When interstitial P in zinc-blende boron nitride (charge state +1, free-carrier scattering neglected) is calculated with PBEsol (partly with r2SCAN force constants) + T-matrix and Boltzmann transport (remark: the same calculation in r2SCAN missed its lab check on dopants that give free carriers; the defect's scattering is probably a little low; rough, as it's largely extrapolated to long waves), the 300 K lattice thermal conductivity at a defect density of 1E21 cm-3 is 68.4 W/(m K).